Calculated properties

At the LDA level, In$_4$Sb$_3$P (P$\bar{4}$3m, #215) (under uniaxial strain of +0.75% in the [110] direction) shows an E$_{strained}$ − E$_{unstrained}$ of 0.316 meV per atom and a uniaxial stress (tension positive) of 0.453 GPa.